Calculated properties

## m-hafnium dioxide, fluorine interstitial defect, minimum-energy configuration at every charge state
HSE results
remark: not checked against measurements
change in defect formation energy at -1.5% volumetric strain under hydrostatic deformation, charge state -1, Fermi level at the VBM: 72 meV
change in defect formation energy at +1.5% volumetric strain under hydrostatic deformation, charge state -1, Fermi level at the VBM: -50 meV
formation enthalpy change of the defect in charge state -1 with -2% equibiaxial strain in the (001) plane, Fermi energy at the valence-band edge: 73 meV
ΔE^f (q = -1, EF = Ev, σ ∥ [100], ε = -1%): 12 meV
ΔE^f (q = -1, EF = Ev, σ ∥ [100], ε = +1%): -28 meV

## rutile germanium oxide (P4_2/mnm), vacancy–vacancy defect pair (V_O–V_O), minimum-energy configuration at every charge state
HSE results
remark: not checked against measurements
formation energy relative to the unstrained crystal at -1.5% hydrostatic volume strain, defect charge 0: 44 meV
formation energy relative to the unstrained crystal at +1.5% hydrostatic volume strain, defect charge 0: -107 meV
formation energy at -2% (001) biaxial strain relative to the unstrained crystal, q = 0: 163 meV
strain-induced shift in formation energy for charge state q = 0, uniaxial stress along [100], ε = -1%: 30 meV
strain-induced shift in formation energy for charge state q = 0, uniaxial stress along [100], ε = +1%: -37 meV

## gallium(III) nitride (GaN), molybdenum incorporated on the gallium sublattice, minimum-energy configuration at every charge state
HSE results
remark: not checked against measurements
change in defect formation energy at -1.5% volumetric strain under hydrostatic deformation, charge state +1, Fermi level at the VBM: 87 meV
change in defect formation energy at +1.5% volumetric strain under hydrostatic deformation, charge state +1, Fermi level at the VBM: -83 meV
formation enthalpy change of the defect in charge state +1 with -2% equibiaxial strain in the (001) plane, Fermi energy at the valence-band edge: 294 meV
formation enthalpy change of the defect in charge state +1 with +2% equibiaxial strain in the (001) plane, Fermi energy at the valence-band edge: -156 meV
formation energy at -1% strain under [100] uniaxial stress relative to the unstrained crystal, charge state +1, energetically most favourable orientation, Fermi level at the valence band maximum: 86 meV
formation energy at +1% strain under [100] uniaxial stress relative to the unstrained crystal, charge state +1, energetically most favourable orientation, Fermi level at the valence band maximum: -15 meV

## 4H-carborundum, hydrogen–nitrogen defect pair (H_i–N_i), minimum-energy configuration at every charge state
HSE results
remark: not checked against measurements
change in defect formation energy at -1.5% volumetric strain under hydrostatic deformation, charge state +1, Fermi level at the VBM: 261 meV
change in defect formation energy at +1.5% volumetric strain under hydrostatic deformation, charge state +1, Fermi level at the VBM: -252 meV
formation enthalpy change of the defect in charge state +1 with -2% equibiaxial strain in the (001) plane, Fermi energy at the valence-band edge: 754 meV
formation enthalpy change of the defect in charge state +1 with +2% equibiaxial strain in the (001) plane, Fermi energy at the valence-band edge: -532 meV
formation energy at -1% strain under [100] uniaxial stress relative to the unstrained crystal, charge state +1, energetically most favourable orientation, Fermi level at the valence band maximum: 115 meV
formation energy at +1% strain under [100] uniaxial stress relative to the unstrained crystal, charge state +1, energetically most favourable orientation, Fermi level at the valence band maximum: -131 meV